hexagonal Cr4ZnAlC2 in P-6m2 was studied in DFT-r2SCAN, where its states at the Fermi level per eV per atom of its element (Cr 3d) equals 0.85, its states at the Fermi level per eV per atom of its element (Zn 3d) equals 0.010, its states at the Fermi level per eV per atom of its element (Al 3p) equals 0.074 and its states at the Fermi level per eV per atom of its element (C 2p) equals 0.097. Within DFT-r2SCAN, CaMgAmNbO6 in Pc is found to have a volume of 12.1 Å³/atom. Ca3RhSn3 in C2/m was studied in DFT-r2SCAN, where its plasma frequency equals 2.94 eV, its rms Fermi velocity equals 4.48 ×10⁵ m/s, its resistivity times mean free path equals 28.7 ×10⁻¹⁶ Ω m², its lowest plasma frequency equals 1.61 eV, its highest plasma frequency equals 4.41 eV and its resistivity times mean free path along best axis equals 12.9 ×10⁻¹⁶ Ω m². monoclinic Eu2AlH7 in C2/c was studied in DFT-r2SCAN, where its electron mass (at 19° from [101]) equals 0.50 m_e, its electron mass (at 13° from [10−1]) equals 2.7 m_e and its electron mass (along b) equals 5.5 m_e. tetragonal VIr5Al4 in P4/mmm was studied in DFT-r2SCAN, where its states at Fermi level with spin-orbit coupling equals 0.21 per eV per atom and its cohesive energy with spin-orbit coupling equals 6.01 eV/atom. tetragonal CeCo2As2 in I4/mmm was studied in DFT-r2SCAN, where its field gradient Vzz (Co) equals -2.67 ×10²¹ V/m², its field gradient's asymmetry (Co) equals 0.00, its quadrupole coupling size (Co) equals 27.1 MHz, its highest NQR line (Co) equals 5.81 MHz, its field gradient Vzz (As) equals 14.2 ×10²¹ V/m² and its field gradient's asymmetry (As) equals 0.00. monoclinic TiV2O6 in C2/m was studied in DFT-HSE06, where its calculated band gap equals 2.22 eV. Ti2AuSi2 in P4/mbm was studied in DFT-r2SCAN, where its shear modulus equals 88.8 GPa, its Young's modulus equals 224 GPa, its Poisson ratio equals 0.26, its density equals 7.67 g/cm³, its hydrostatic bulk modulus equals 157 GPa and its universal anisotropy index equals 0.46. Within DFT-r2SCAN, orthorhombic Ba3Ag2Sn9 in Immm is found to have a plasma frequency of 3.40 eV, a rms Fermi velocity of 7.34 ×10⁵ m/s, a resistivity times mean free path of 34.5 ×10⁻¹⁶ Ω m², a lowest plasma frequency of 2.55 eV, a highest plasma frequency of 4.53 eV and a resistivity times mean free path along best axis of 22.2 ×10⁻¹⁶ Ω m². monoclinic Rb2Ge2Se5 in C2/c was studied in r2SCAN+rVV10, where its electron density of states mass equals 0.42 m_e, its effective density of conduction states at 300 K equals 6.9e+18 per cm³, its distance to the next conduction band equals 0.08 eV, its hole mass equals 2.1 m_e, its hole density of states mass equals 4.4 m_e and its effective density of valence states at 300 K equals 2.3e+20 per cm³. Within DFT-r2SCAN, PdSiSb in P21/c is found to have a reflectance (450 nm) of 61 %, a reflectance (550 nm) of 59 %, a reflectance (633 nm) of 58 % and a reflectance (650 nm) of 58 %. Within DFT-r2SCAN, orthorhombic La5CO4 in Immm is found to have an electrons per atom (filled shells, O 2p) of 4.8 and a band centre from the Fermi level (filled shells, O 2p) of -5.10 eV. Within r2SCAN+U, monoclinic NaNpO3 in Cc is found to have a volume of 14.4 Å³/atom. Within r2SCAN shifted to the HSE06 gap+SOC, monoclinic Bi4Ti3O12 in C2/m is found to have a refractive index at long wavelengths of 2.43, an electronic permittivity of 5.90, a refractive index at 589 nm of 2.53, a birefringence at long wavelengths of 0.125, a birefringence at 589 nm of 0.148 and a Abbe number of 19. Experiment gives Bi4Ti3O12 (phase not stated) a refractive index of 2.6725 (at 589 nm). tetragonal Cu15Ga4Si in P4/mmm was studied in DFT-r2SCAN, where its calculated band gap equals 0.00 eV. tetragonal Pd9CuBi2 in P4/mmm was studied in DFT-r2SCAN, where its interband ε2 (3 eV) equals 13 and its interband ε2 (5 eV) equals 5.7. tetragonal Cs3VBr7 in P4/mbm was studied in r2SCAN+SOC, where its orbital moments (spins along c, V) equals -0.024 μB and its orbital moments (spins along a, V) equals -0.030 μB. Within DFT-r2SCAN, LaYZnAl in F-43m is found to have an electrons per atom (filled shells, Zn 3d) of 10, a band centre from the Fermi level (filled shells, Zn 3d) of -7.15 eV, an electrons per atom (filled shells, Al 3p) of 2.5 and a band centre from the Fermi level (filled shells, Al 3p) of -1.50 eV. Within r2SCAN+U, cubic Ra2UZrO6 in Fm-3m is found to have a field gradient Vzz (Ra) of 0.81 ×10²¹ V/m², a field gradient's asymmetry (Ra) of 0.00, a field gradient Vzz (Zr) of 0.56 ×10²¹ V/m², a field gradient's asymmetry (Zr) of 0.00, a quadrupole coupling size (Zr) of 2.39 MHz and a highest NQR line (Zr) of 0.716 MHz. orthorhombic Ca2Ni5Si4 in Fmmm was studied in DFT-r2SCAN (remark: metallic, and in good metals electrons carry most of the heat), where its bulk over shear modulus equals 2.37, its longitudinal sound speed equals 6.03 km/s, its transverse sound speed equals 3.13 km/s, its mean sound speed equals 3.50 km/s, its Debye temperature equals 424 K and its minimum lattice thermal conductivity equals 1.1 W/(m K). Within DFT-r2SCAN, tetragonal Ca2ScPt3Ge4 in P-4m2 is found to have a plasma frequency of 4.12 eV, a rms Fermi velocity of 5.19 ×10⁵ m/s, a resistivity times mean free path of 15.7 ×10⁻¹⁶ Ω m², a lowest plasma frequency of 3.12 eV, a highest plasma frequency of 4.53 eV and a resistivity times mean free path along best axis of 13.2 ×10⁻¹⁶ Ω m². monoclinic Cs2Sc2ZrTe6 in C2/m was studied in r2SCAN shifted to the HSE06 gap+SOC, where its refractive index at 589 nm (perpendicular to the ab plane) equals 2.96, its refractive index at 589 nm (along a) equals 3.40 and its refractive index at 589 nm (along b) equals 3.40. ZrPt7 in I4/mmm was studied in DFT-r2SCAN, where its interband ε2 (3 eV) equals 17 and its interband ε2 (5 eV) equals 8.6. Within DFT-r2SCAN, tetragonal Y5Ni2Te in I4/mcm is found to have a mean Bader charge (Y) of 1.31 e, a mean Bader charge (Ni) of -2.26 e and a mean Bader charge (Te) of -1.83 e. C2H3O7PU in P21/c was studied in r2SCAN+rVV10, where its bulk modulus equals 36 GPa. Within DFT-r2SCAN, Ca2In8Ga in P4/mmm is found to have a reflectance (450 nm) of 78 %, a reflectance (550 nm) of 76 %, a reflectance (633 nm) of 79 % and a reflectance (650 nm) of 79 %. CaLaAgSe3 in Cmcm was studied in r2SCAN+SOC, where its valence split off energy equals 0.24 eV, its valence spin splitting equals 0.00 meV, its valence spin splitting coefficient α equals 0.00 eV Å, its conduction spin splitting equals 0.00 meV and its conduction spin splitting coefficient α equals 0.00 eV Å. Within r2SCAN+rVV10, rhombohedral AgAuBi6 in R-3 is found to have an electrons per atom (filled shells, Ag 4d) of 9.8, a band centre from the Fermi level (filled shells, Ag 4d) of -5.32 eV, an electrons per atom (filled shells, Au 5d) of 9.6, a band centre from the Fermi level (filled shells, Au 5d) of -5.05 eV, an electrons per atom (filled shells, Bi 6s) of 1.9 and a band centre from the Fermi level (filled shells, Bi 6s) of -10.98 eV. cubic LaYAgGa in F-43m was studied in DFT-r2SCAN, where its permittivity at 633 nm (ε1) equals 0.26 and its permittivity at 633 nm (ε2) equals 16. RbCaErBr6 in P-31c was studied in DFT-HSE06 (remark: 4f levels left out), where its calculated least direct gap equals 6.01 eV. triclinic C19H15N2P in P-1 was studied in r2SCAN+rVV10, where its distance to the next valence band equals 0.00 eV. Within DFT-r2SCAN, Na2NiRh2S6 in C2/m is found to have an electron mass (along [101]) of 0.85 m_e, an electron mass (along b) of 1.5 m_e and an electron mass (at 8° from [10−1]) of 1.7 m_e.